Crystal; System; Functional; Remark; Free-surface segregation energy from a substitutional site in bulk NiAl (negative if bound) (solute on the NiAl fracture surface) [eV]
W substituting for Ni at the coincidence interface of NiAl(110) with Ru(0001); one solute atom per 0.93 nm², matched at 8:15 surface cells, rotated by 30°, Ru strained by -0.2% and -2.2%; r²SCAN; "not checked against measurements; an idealized interface, with no sites tried inside the Ru; the conductor would break within itself first"; -0.10